Computed values

C10H16N2O2 in P-1, 1.5 GPa
functional: r2SCAN+D3(BJ)
calculated band gap: 3.24 eV

TlAgNa2F6 in R3, 5 GPa
functional: LDA
calculated band gap: 0.87 eV

Sn3CuAg8 in P3m1
functional: r2SCAN+D3(BJ)
calculated band gap: 0.00 eV

ordered HgS0.6Se0.4 in Cm, [010] axis strained uniaxially by +1.6%
functional: vdW-DF-C09
calculated band gap: 0.00 eV

C4H4N2O3 in P-1, at 3 GPa
functional: HSE06+D3
calculated band gap: 3.56 eV

Au5CaSi2 in Immm, [010] axis strained uniaxially by +1%
functional: HSE06
calculated band gap: 0.00 eV

In3AgN2Se2 in P-4m2
functional: SG4
calculated band gap: 0.00 eV

Ga3MoZr4 in I4/mcm
functional: HSE12s
calculated band gap: 0.00 eV

Al4InBN6 in Cm
functional: MN15
calculated band gap: 5.39 eV

CaBaNH in P63mc
functional: DD-RSH-CAM
calculated band gap: 2.98 eV

B4NP2As in Pmm2, 3 GPa
functional: HSE06+D3(BJ)
calculated band gap: 0.00 eV

CdHgSSe in P3m1, -2.4% biaxial strain in the (0001) plane
functional: AM05
calculated band gap: 0.00 eV